First-principles data

Fe6HfSn3Ti2 (Immm); DFT (r2SCAN); crystallographic density Dx: 9.655 g cm⁻³; mean nearest-neighbor separation: 2.592 Å; cell length a: 4.277 Å; b: 6.052 Å; lattice parameter c: 12.83 Å; mean interatomic distance between titanium and its 8 nearest neighbouring atoms: 2.605 Å
CaHf2O6Sr (Pmc21); DFT (r2SCAN); crystallographic density Dx: 7.312 g cm⁻³; mean nearest-neighbor separation: 2.147 Å; cell length a: 8.074 Å; b: 5.661 Å; lattice parameter c: 5.770 Å; avg. NN distance at the Hf site (6 neighbors): 2.084 Å
HfTaCoNi (Amm2); DFT (r2SCAN); crystallographic density Dx: 13.26 g cm⁻³; mean nearest-neighbor separation: 2.571 Å; cell length a: 3.961 Å; b: 3.102 Å; lattice parameter c: 9.728 Å; avg. NN distance at the Ta site (7 neighbors): 2.605 Å
CaCdRuZn3 (R3m); DFT (r2SCAN); crystallographic density Dx: 7.232 g cm⁻³; mean nearest-neighbor separation: 2.708 Å; mean interatomic distance between calcium and its 16 nearest neighbouring atoms: 3.125 Å; mean interatomic distance between cadmium and its 16 nearest neighbouring atoms: 3.125 Å
Cu2GaInO4 (C2/m); DFT (r2SCAN); crystallographic density Dx: 6.310 g cm⁻³; mean nearest-neighbor separation: 1.902 Å; cell length a: 11.65 Å; b: 3.132 Å; lattice parameter c: 5.477 Å; conventional unit cell angle β: 98.50 degrees
B6V2Zr (P6/mmm); DFT (r2SCAN); crystallographic density Dx: 5.486 g cm⁻³; mean nearest-neighbor separation: 1.924 Å; cell length a: 5.282 Å; lattice parameter c: 3.232 Å; avg. NN distance at the Zr site (12 neighbors): 2.416 Å
CdF2H2O2Zn (Pm); DFT (r2SCAN); crystallographic density Dx: 5.089 g cm⁻³; mean nearest-neighbor separation: 1.457 Å; cell length a: 4.728 Å; b: 3.256 Å; lattice parameter c: 5.295 Å; conventional unit cell angle β: 90.31 degrees
AlGaMgO4 (Cmc21); hybrid DFT (HSE06); crystallographic density Dx: 4.920 g cm⁻³; mean nearest-neighbor separation: 1.916 Å; cell length a: 2.820 Å; b: 9.341 Å; lattice parameter c: 9.483 Å; mean interatomic distance between aluminum and its 6 nearest neighbouring atoms: 1.923 Å